Simulation summary

According to HSE06 hybrid DFT, As1 Lu2 Te1 in #187 has a density of states within about 0.4 eV of the Fermi level of 0.341 states/eV per atom.